Within r2SCAN, SrMgSnZrO6 [I-4] (remark: doubtful: the cell and its end members may not have kept one structure) is found to have an energy of mixing from Sr2SnZrO6 and Mg2SnZrO6 in the I4/m structure of -19.46 meV/atom.